- migration of F along a Σ3 [1-10](112) symmetric tilt grain boundary in fcc-Ir: PBEsol (remark: the same calculation in r2SCAN missed its lab check) Ea along [1-10], with any defect formation energy included 1.85 eV, Ea along [11-1], with any defect formation energy included 3.56 eV, activation energy difference relative to bulk diffusion, along the easiest direction -1.42 eV, Qgb,min − Q_bulk + E_seg -2.76 eV